First-principles data

[harmonic transition-state theory on optB88-vdW//rev-vdW-DF2] loss of one H atom from adsorbed BHF2 to the Ir(100) surface, leaving BF2* and H* (remark: the same calculation in rev-vdW-DF2 missed its lab check on barriers; no saddle, as the path falls straight to the products; a reactant or product has no intact minimum): log10 of the backward rate constant in s⁻¹ (300 °C, per site at unit coverages) = 1.5
[harmonic transition-state theory on r2SCAN+rVV10//rev-vdW-DF2] reaction Ni(tmeda)Cl* + Al(CH3)2Cl2* → Ni(tmeda)(CH3)Cl* + Al(CH3)Cl2* on Al-terminated NiAl(100), tmeda: tetramethylethylenediamine (remark: the same calculation in rev-vdW-DF2 missed its lab check on barriers; a bond is so stretched that an adsorbate may be little more than its pieces): log10 of the backward rate constant in s⁻¹ (300 °C, per site at unit coverages) = -1.0
[harmonic transition-state theory on r2SCAN+rVV10//rev-vdW-DF2] *H2O2 → *OOH + *H on PF3*-precovered Rh(111), 3.0 PF3* nm⁻², 1.01 nm² cell (remark: the same calculation in rev-vdW-DF2 missed its lab check on clean surfaces' barriers; an adsorbed state may be short-lived; only an estimate, as no saddle converged; the slab's lower magnetic state isn't used; further bonds break past the saddle): log10 of the backward rate constant in s⁻¹ (300 °C, per site at unit coverages) = 6.3